DFT results

* Ba4PtTi2O10 (Cmce): DFT (r2SCAN) F_vib(50 K) 56 meV per atom, F_vib(100 K) 53 meV per atom, F_vib(200 K) 40 meV per atom, F_vib(298 K) 19 meV per atom, F_vib(600 K) -84 meV per atom, F_vib(1000 K) -277 meV per atom
* Ca₃SbBO₃ (P6₃/mmc): DFT (r2SCAN) F_vib(50 K) 68 meV per atom, F_vib(100 K) 66 meV per atom, F_vib(200 K) 54 meV per atom, F_vib(298 K) 33 meV per atom, F_vib(600 K) -65 meV per atom, F_vib(1000 K) -251 meV per atom
* RbBaPS4 (Pnma): r2SCAN+rVV10 F_vib(50 K) 38 meV per atom, F_vib(100 K) 33 meV per atom, F_vib(200 K) 11 meV per atom, F_vib(298 K) -20 meV per atom, F_vib(600 K) -157 meV per atom, F_vib(1000 K) -397 meV per atom
* C15 HfNi2 (Fd-3m): DFT (r2SCAN) F_vib(50 K) 30 meV per atom, F_vib(100 K) 26 meV per atom, F_vib(200 K) 5 meV per atom, F_vib(298 K) -26 meV per atom, F_vib(600 K) -165 meV per atom, F_vib(1000 K) -408 meV per atom
* Mn₃Ni₅ (Cmmm): DFT (r2SCAN) F_vib(50 K) 38 meV per atom, F_vib(100 K) 37 meV per atom, F_vib(200 K) 23 meV per atom, F_vib(298 K) 0.0 meV per atom, F_vib(600 K) -113 meV per atom, F_vib(1000 K) -323 meV per atom
* FeAsP (P2₁/c): DFT (r2SCAN) F_vib(50 K) 52 meV per atom, F_vib(100 K) 51 meV per atom, F_vib(200 K) 42 meV per atom, F_vib(298 K) 25 meV per atom, F_vib(600 K) -68 meV per atom, F_vib(1000 K) -249 meV per atom
* Sr₂BN₂I (P2₁/m): DFT (r2SCAN) F_vib(50 K) 64 meV per atom, F_vib(100 K) 60 meV per atom, F_vib(200 K) 41 meV per atom, F_vib(298 K) 15 meV per atom, F_vib(600 K) -105 meV per atom, F_vib(1000 K) -317 meV per atom
* TlZr₂(PO₄)₃ (R3̄c): DFT (r2SCAN) F_vib(50 K) 86 meV per atom, F_vib(100 K) 83 meV per atom, F_vib(200 K) 73 meV per atom, F_vib(298 K) 55 meV per atom, F_vib(600 K) -30 meV per atom, F_vib(1000 K) -195 meV per atom
* Cs₂PbO₂ (P1̄): r2SCAN+rVV10 F_vib(50 K) 29 meV per atom, F_vib(100 K) 21 meV per atom, F_vib(200 K) -6 meV per atom, F_vib(298 K) -44 meV per atom, F_vib(600 K) -201 meV per atom, F_vib(1000 K) -470 meV per atom
* Ho₃CuGeS₇ (P6₃): DFT (r2SCAN) F_vib(50 K) 37 meV per atom, F_vib(100 K) 34 meV per atom, F_vib(200 K) 17 meV per atom, F_vib(298 K) -11 meV per atom, F_vib(600 K) -136 meV per atom, F_vib(1000 K) -361 meV per atom
* BaCu13 (Fm-3c): DFT (r2SCAN) F_vib(50 K) 28 meV per atom, F_vib(100 K) 25 meV per atom, F_vib(200 K) 5 meV per atom, F_vib(298 K) -25 meV per atom, F_vib(600 K) -162 meV per atom, F_vib(1000 K) -403 meV per atom
* FeSnSbO₆ (P4₂nm): r2SCAN+U F_vib(50 K) 73 meV per atom, F_vib(100 K) 72 meV per atom, F_vib(200 K) 65 meV per atom, F_vib(298 K) 51 meV per atom, F_vib(600 K) -26 meV per atom, F_vib(1000 K) -184 meV per atom
* Hg₂Ni₂OF₆ (Fd3̄m): r2SCAN+U F_vib(50 K) 47 meV per atom, F_vib(100 K) 44 meV per atom, F_vib(200 K) 30 meV per atom, F_vib(298 K) 7 meV per atom, F_vib(600 K) -104 meV per atom, F_vib(1000 K) -308 meV per atom
* Ca₂VO₄ (I4̄2d): r2SCAN+U F_vib(50 K) 64 meV per atom, F_vib(100 K) 62 meV per atom, F_vib(200 K) 53 meV per atom, F_vib(298 K) 36 meV per atom, F_vib(600 K) -52 meV per atom, F_vib(1000 K) -225 meV per atom
* HfV₂O₆ (C2/m): r2SCAN+U F_vib(50 K) 73 meV per atom, F_vib(100 K) 71 meV per atom, F_vib(200 K) 63 meV per atom, F_vib(298 K) 47 meV per atom, F_vib(600 K) -35 meV per atom, F_vib(1000 K) -199 meV per atom
* Ba₂EuNbO₆ (C2/c): DFT (r2SCAN) F_vib(50 K) 48 meV per atom, F_vib(100 K) 45 meV per atom, F_vib(200 K) 30 meV per atom, F_vib(298 K) 6 meV per atom, F_vib(600 K) -107 meV per atom, F_vib(1000 K) -314 meV per atom
* MgSiAsP (Cc): DFT (r2SCAN) F_vib(50 K) 48 meV per atom, F_vib(100 K) 46 meV per atom, F_vib(200 K) 34 meV per atom, F_vib(298 K) 12 meV per atom, F_vib(600 K) -94 meV per atom, F_vib(1000 K) -292 meV per atom
* NdY3S6 (P21/m): DFT (r2SCAN) F_vib(50 K) 36 meV per atom, F_vib(100 K) 33 meV per atom, F_vib(200 K) 16 meV per atom, F_vib(298 K) -10 meV per atom, F_vib(600 K) -134 meV per atom, F_vib(1000 K) -356 meV per atom
* LiAlAs₂O₇ (C2): DFT (r2SCAN) F_vib(50 K) 82 meV per atom, F_vib(100 K) 81 meV per atom, F_vib(200 K) 74 meV per atom, F_vib(298 K) 61 meV per atom, F_vib(600 K) -13 meV per atom, F_vib(1000 K) -164 meV per atom
* Li2Fe(SO4)2 (P21/c): r2SCAN+U F_vib(50 K) 92 meV per atom, F_vib(100 K) 91 meV per atom, F_vib(200 K) 83 meV per atom, F_vib(298 K) 69 meV per atom, F_vib(600 K) -5 meV per atom, F_vib(1000 K) -154 meV per atom
* KTbGeS₄ (P2₁): r2SCAN+rVV10 F_vib(50 K) 36 meV per atom, F_vib(100 K) 32 meV per atom, F_vib(200 K) 13 meV per atom, F_vib(298 K) -16 meV per atom, F_vib(600 K) -146 meV per atom, F_vib(1000 K) -378 meV per atom
* CaSc₂O₄ (Fd3̄m): DFT (r2SCAN) F_vib(50 K) 65 meV per atom, F_vib(100 K) 65 meV per atom, F_vib(200 K) 58 meV per atom, F_vib(298 K) 43 meV per atom, F_vib(600 K) -37 meV per atom, F_vib(1000 K) -199 meV per atom
* Ti₇TaC₈ (Fm3̄m): DFT (r2SCAN) F_vib(50 K) 82 meV per atom, F_vib(100 K) 81 meV per atom, F_vib(200 K) 77 meV per atom, F_vib(298 K) 66 meV per atom, F_vib(600 K) 1 meV per atom, F_vib(1000 K) -140 meV per atom
* Sr3FeN3 (P63/m): DFT (r2SCAN) F_vib(50 K) 50 meV per atom, F_vib(100 K) 47 meV per atom, F_vib(200 K) 33 meV per atom, F_vib(298 K) 9 meV per atom, F_vib(600 K) -101 meV per atom, F_vib(1000 K) -305 meV per atom